First-principles data

When L12 Al3Sc in Pm-3m is calculated with RPBE (remark: not checked against measurements), the Sharvin conductance per unit area through the (001) plane is 0.573 ×10¹⁵ S/m², the Sharvin conductance per unit area through the (110) plane is 0.564 ×10¹⁵ S/m², the Sharvin conductance per unit area through the (111) plane is 0.539 ×10¹⁵ S/m² and the ⟨G/A⟩ in the ballistic limit, averaged over all plane normals is 0.562 ×10¹⁵ S/m².
We ran r²SCAN on Heusler AlZrPd2 in Fm-3m (remark: not checked against measurements; the lattice has imaginary phonons at 295 K in one or more functionals) and found that its Sharvin conductance per unit area through the (001) plane is 0.606 ×10¹⁵ S/m², its Sharvin conductance per unit area through the (110) plane is 0.671 ×10¹⁵ S/m², its Sharvin conductance per unit area through the (111) plane is 0.722 ×10¹⁵ S/m² and its ⟨G/A⟩ in the ballistic limit, averaged over all plane normals is 0.675 ×10¹⁵ S/m².
When β-Ta2H in C222 (r2SCAN structure, axes a < b < c) is calculated with PBEsol, the Sharvin conductance per unit area through the (111) plane is 0.863 ×10¹⁵ S/m².
When Ir3LuB2 in P6/mmm is calculated with LAK (remark: not checked against measurements; the lattice has imaginary phonons at 295 K in one or more functionals), the Sharvin conductance per unit area through the (0001) plane is 0.606 ×10¹⁵ S/m², the Sharvin conductance per unit area through the (10-10) plane is 0.340 ×10¹⁵ S/m², the Sharvin conductance per unit area through the (11-20) plane is 0.342 ×10¹⁵ S/m², the Sharvin conductance per unit area through the (10-11) plane is 0.558 ×10¹⁵ S/m² and the ⟨G/A⟩ in the ballistic limit, averaged over all plane normals is 0.454 ×10¹⁵ S/m².
We ran LAK on Ni4ZrP2 in P4_2/mnm (geometry optimized at the r²SCAN level) and found that its Sharvin conductance per unit area through the (001) plane is 0.679 ×10¹⁵ S/m², its Sharvin conductance per unit area through the (100) plane is 0.588 ×10¹⁵ S/m², its Sharvin conductance per unit area through the (110) plane is 0.606 ×10¹⁵ S/m², its Sharvin conductance per unit area through the (101) plane is 0.658 ×10¹⁵ S/m² and its Sharvin conductance per unit area through the (111) plane is 0.641 ×10¹⁵ S/m².
We ran TASK on RhMg2 in I4/mmm (remark: not checked against measurements) and found that its Sharvin conductance per unit area through the (001) plane is 0.643 ×10¹⁵ S/m², its Sharvin conductance per unit area through the (100) plane is 0.569 ×10¹⁵ S/m², its Sharvin conductance per unit area through the (110) plane is 0.507 ×10¹⁵ S/m², its Sharvin conductance per unit area through the (101) plane is 0.563 ×10¹⁵ S/m², its Sharvin conductance per unit area through the (111) plane is 0.526 ×10¹⁵ S/m² and its ⟨G/A⟩ in the ballistic limit, averaged over all plane normals is 0.579 ×10¹⁵ S/m².
We ran PBEsol on Ni2LuSi2 in I4/mmm (geometry optimized at the r²SCAN level) and found that its Sharvin conductance per unit area through the (001) plane is 0.884 ×10¹⁵ S/m², its Sharvin conductance per unit area through the (100) plane is 0.705 ×10¹⁵ S/m², its Sharvin conductance per unit area through the (110) plane is 0.671 ×10¹⁵ S/m², its Sharvin conductance per unit area through the (101) plane is 0.749 ×10¹⁵ S/m² and its Sharvin conductance per unit area through the (111) plane is 0.701 ×10¹⁵ S/m².
When Al4CoLa in Pmma (r2SCAN-optimized geometry with lattice parameters b < c < a) is calculated with PBEsol, the Sharvin conductance per unit area through the (111) plane is 0.127 ×10¹⁵ S/m².
When In2Ca2SrGe in Cmcm (structure optimized with r2SCAN, axes chosen so that c > b > a) is calculated with r2SCAN with spin–orbit coupling, the Sharvin conductance per unit area through the (111) plane is 0.341 ×10¹⁵ S/m².
When Al2YSi2 in P-3m1 (geometry optimized at the r²SCAN level) is calculated with PBEsol, the Sharvin conductance per unit area through the (0001) plane is 0.160 ×10¹⁵ S/m², the Sharvin conductance per unit area through the (10-10) plane is 0.524 ×10¹⁵ S/m², the Sharvin conductance per unit area through the (11-20) plane is 0.531 ×10¹⁵ S/m² and the Sharvin conductance per unit area through the (10-11) plane is 0.467 ×10¹⁵ S/m².
We ran PBEsol on LuRhSn in P-62m (r2SCAN structure) and found that its Sharvin conductance per unit area through the (0001) plane is 0.509 ×10¹⁵ S/m², its Sharvin conductance per unit area through the (10-10) plane is 0.349 ×10¹⁵ S/m², its Sharvin conductance per unit area through the (11-20) plane is 0.353 ×10¹⁵ S/m² and its Sharvin conductance per unit area through the (10-11) plane is 0.492 ×10¹⁵ S/m².
When OsW2B2 in Pnnm (geometry optimized at the r²SCAN level, axis convention c < a < b) is calculated with r²SCAN, the Sharvin conductance per unit area through the (001) plane is 0.649 ×10¹⁵ S/m², the Sharvin conductance per unit area through the (100) plane is 0.434 ×10¹⁵ S/m², the Sharvin conductance per unit area through the (010) plane is 0.518 ×10¹⁵ S/m², the Sharvin conductance per unit area through the (110) plane is 0.471 ×10¹⁵ S/m², the Sharvin conductance per unit area through the (101) plane is 0.614 ×10¹⁵ S/m² and the Sharvin conductance per unit area through the (011) plane is 0.639 ×10¹⁵ S/m².
We ran r²SCAN on HfSb in P2_13 (geometry optimized at the r²SCAN level) and found that its Sharvin conductance per unit area through the (001) plane is 0.414 ×10¹⁵ S/m², its Sharvin conductance per unit area through the (110) plane is 0.410 ×10¹⁵ S/m² and its Sharvin conductance per unit area through the (111) plane is 0.421 ×10¹⁵ S/m².
We ran r²SCAN on Pb3Zr5 in P6_3/mcm (geometry optimized at the r²SCAN level) and found that its Sharvin conductance per unit area through the (0001) plane is 0.324 ×10¹⁵ S/m², its Sharvin conductance per unit area through the (10-10) plane is 0.208 ×10¹⁵ S/m², its Sharvin conductance per unit area through the (11-20) plane is 0.212 ×10¹⁵ S/m² and its Sharvin conductance per unit area through the (10-11) plane is 0.294 ×10¹⁵ S/m².
When AuScGe in P6_3mc (geometry optimized at the r²SCAN level) is calculated with HSE06 (remark: its Fermi surface is small, so slight doping could change this greatly), the Sharvin conductance per unit area through the (0001) plane is 0.0345 ×10¹⁵ S/m², the Sharvin conductance per unit area through the (10-10) plane is 0.0469 ×10¹⁵ S/m², the Sharvin conductance per unit area through the (11-20) plane is 0.0483 ×10¹⁵ S/m² and the Sharvin conductance per unit area through the (10-11) plane is 0.0454 ×10¹⁵ S/m².
We ran RPBE on CrB-type vanadium monoboride in Cmcm (remark: not checked against measurements) and found that its Sharvin conductance per unit area through the (001) plane is 0.610 ×10¹⁵ S/m², its Sharvin conductance per unit area through the (100) plane is 0.474 ×10¹⁵ S/m², its Sharvin conductance per unit area through the (010) plane is 0.608 ×10¹⁵ S/m², its Sharvin conductance per unit area through the (110) plane is 0.493 ×10¹⁵ S/m², its Sharvin conductance per unit area through the (101) plane is 0.537 ×10¹⁵ S/m² and its Sharvin conductance per unit area through the (011) plane is 0.610 ×10¹⁵ S/m².
We ran r2SCAN with spin–orbit coupling on AlPt2 in Pmma (r2SCAN-optimized geometry with lattice parameters b < c < a) and found that its Sharvin conductance per unit area through the (001) plane is 0.103 ×10¹⁵ S/m², its Sharvin conductance per unit area through the (100) plane is 0.120 ×10¹⁵ S/m², its Sharvin conductance per unit area through the (010) plane is 0.139 ×10¹⁵ S/m², its Sharvin conductance per unit area through the (110) plane is 0.140 ×10¹⁵ S/m², its Sharvin conductance per unit area through the (101) plane is 0.109 ×10¹⁵ S/m² and its Sharvin conductance per unit area through the (011) plane is 0.133 ×10¹⁵ S/m².
When alpha-zirconium diantimonide (geometry optimized at the r²SCAN level, axis convention c < a < b) is calculated with HSE06, the Sharvin conductance per unit area through the (001) plane is 0.0801 ×10¹⁵ S/m², the Sharvin conductance per unit area through the (100) plane is 0.0630 ×10¹⁵ S/m², the Sharvin conductance per unit area through the (010) plane is 0.107 ×10¹⁵ S/m², the Sharvin conductance per unit area through the (110) plane is 0.0773 ×10¹⁵ S/m², the Sharvin conductance per unit area through the (101) plane is 0.0797 ×10¹⁵ S/m² and the Sharvin conductance per unit area through the (011) plane is 0.0829 ×10¹⁵ S/m².
When NiAs-type nickel bismuthide (geometry optimized at the r²SCAN level) is calculated with r2SCAN with spin–orbit coupling, the Sharvin conductance per unit area through the (0001) plane is 0.709 ×10¹⁵ S/m², the Sharvin conductance per unit area through the (10-10) plane is 0.773 ×10¹⁵ S/m², the Sharvin conductance per unit area through the (11-20) plane is 0.790 ×10¹⁵ S/m² and the Sharvin conductance per unit area through the (10-11) plane is 0.748 ×10¹⁵ S/m².
When CoZrP in Pnma (r2SCAN-relaxed structure, b < a < c) is calculated with LAK, the Sharvin conductance per unit area through the (111) plane is 0.0696 ×10¹⁵ S/m².
We ran HSE06 on SnSrP in P4/nmm (geometry optimized at the r²SCAN level) (remark: without dispersion, so weakly bound layers or chains may lie too far apart) and found that its Sharvin conductance per unit area through the (001) plane is 0.132 ×10¹⁵ S/m², its Sharvin conductance per unit area through the (100) plane is 0.354 ×10¹⁵ S/m², its Sharvin conductance per unit area through the (110) plane is 0.335 ×10¹⁵ S/m², its Sharvin conductance per unit area through the (101) plane is 0.322 ×10¹⁵ S/m² and its Sharvin conductance per unit area through the (111) plane is 0.320 ×10¹⁵ S/m².
When V3Zn2N in P4132 (r2SCAN structure) is calculated with PBEsol, the Sharvin conductance per unit area through the (001) plane is 0.184 ×10¹⁵ S/m², the Sharvin conductance per unit area through the (110) plane is 0.178 ×10¹⁵ S/m² and the Sharvin conductance per unit area through the (111) plane is 0.181 ×10¹⁵ S/m².
When Ru5Si3 in Pbam (geometry optimized at the r²SCAN level, axis convention c < a < b) is calculated with HSE06, the Sharvin conductance per unit area through the (111) plane is 0.489 ×10¹⁵ S/m².
When LaAuAl in Pnma (r2SCAN structure, axes b < c < a) is calculated with HSE06, the Sharvin conductance per unit area through the (001) plane is 0.344 ×10¹⁵ S/m², the Sharvin conductance per unit area through the (100) plane is 0.415 ×10¹⁵ S/m², the Sharvin conductance per unit area through the (010) plane is 0.444 ×10¹⁵ S/m², the Sharvin conductance per unit area through the (110) plane is 0.432 ×10¹⁵ S/m², the Sharvin conductance per unit area through the (101) plane is 0.395 ×10¹⁵ S/m² and the Sharvin conductance per unit area through the (011) plane is 0.417 ×10¹⁵ S/m².
We ran LAK on Sn5Ir6B2 in P-62m (geometry optimized at the r²SCAN level) and found that its Sharvin conductance per unit area through the (0001) plane is 0.344 ×10¹⁵ S/m², its Sharvin conductance per unit area through the (10-10) plane is 0.210 ×10¹⁵ S/m², its Sharvin conductance per unit area through the (11-20) plane is 0.216 ×10¹⁵ S/m² and its Sharvin conductance per unit area through the (10-11) plane is 0.279 ×10¹⁵ S/m².
When Ru2YSi2 in I4/mmm is calculated with HSE06 (remark: not checked against measurements), the Sharvin conductance per unit area through the (001) plane is 0.648 ×10¹⁵ S/m², the Sharvin conductance per unit area through the (100) plane is 0.484 ×10¹⁵ S/m², the Sharvin conductance per unit area through the (110) plane is 0.461 ×10¹⁵ S/m², the Sharvin conductance per unit area through the (101) plane is 0.518 ×10¹⁵ S/m², the Sharvin conductance per unit area through the (111) plane is 0.468 ×10¹⁵ S/m² and the ⟨G/A⟩ in the ballistic limit, averaged over all plane normals is 0.537 ×10¹⁵ S/m².
We ran PBEsol on SnNiSc in Pnma (r2SCAN-relaxed structure, b < a < c) and found that its Sharvin conductance per unit area through the (001) plane is 0.319 ×10¹⁵ S/m², its Sharvin conductance per unit area through the (100) plane is 0.439 ×10¹⁵ S/m², its Sharvin conductance per unit area through the (010) plane is 0.516 ×10¹⁵ S/m², its Sharvin conductance per unit area through the (110) plane is 0.491 ×10¹⁵ S/m², its Sharvin conductance per unit area through the (101) plane is 0.401 ×10¹⁵ S/m² and its Sharvin conductance per unit area through the (011) plane is 0.479 ×10¹⁵ S/m².
We ran LAK on beta-Mn-type Re2Mo3C (geometry optimized at the r²SCAN level) and found that its Sharvin conductance per unit area through the (001) plane is 0.404 ×10¹⁵ S/m², its Sharvin conductance per unit area through the (110) plane is 0.379 ×10¹⁵ S/m² and its Sharvin conductance per unit area through the (111) plane is 0.381 ×10¹⁵ S/m².
When PdLi in P-6m2 (geometry optimized at the r²SCAN level) is calculated with HSE06, the Sharvin conductance per unit area through the (0001) plane is 0.274 ×10¹⁵ S/m², the Sharvin conductance per unit area through the (10-10) plane is 0.682 ×10¹⁵ S/m², the Sharvin conductance per unit area through the (11-20) plane is 0.731 ×10¹⁵ S/m² and the Sharvin conductance per unit area through the (10-11) plane is 0.618 ×10¹⁵ S/m².
We ran HSE06 on BeIr5Mg2B2 in P4/mbm (geometry optimized at the r²SCAN level) and found that its Sharvin conductance per unit area through the (001) plane is 0.847 ×10¹⁵ S/m², its Sharvin conductance per unit area through the (100) plane is 0.391 ×10¹⁵ S/m², its Sharvin conductance per unit area through the (110) plane is 0.375 ×10¹⁵ S/m², its Sharvin conductance per unit area through the (101) plane is 0.822 ×10¹⁵ S/m² and its Sharvin conductance per unit area through the (111) plane is 0.799 ×10¹⁵ S/m².
We ran LAK on 1H-AlCaSi (geometry optimized at the r²SCAN level) and found that its Sharvin conductance per unit area through the (0001) plane is 0.289 ×10¹⁵ S/m², its Sharvin conductance per unit area through the (10-10) plane is 0.417 ×10¹⁵ S/m², its Sharvin conductance per unit area through the (11-20) plane is 0.413 ×10¹⁵ S/m² and its Sharvin conductance per unit area through the (10-11) plane is 0.387 ×10¹⁵ S/m².
When In2PtSr in Cmcm (at the r2SCAN equilibrium geometry, lattice constants ordered a < c < b) is calculated with PBEsol, the Sharvin conductance per unit area through the (001) plane is 0.477 ×10¹⁵ S/m², the Sharvin conductance per unit area through the (100) plane is 0.421 ×10¹⁵ S/m², the Sharvin conductance per unit area through the (010) plane is 0.330 ×10¹⁵ S/m², the Sharvin conductance per unit area through the (110) plane is 0.411 ×10¹⁵ S/m², the Sharvin conductance per unit area through the (101) plane is 0.427 ×10¹⁵ S/m² and the Sharvin conductance per unit area through the (011) plane is 0.455 ×10¹⁵ S/m².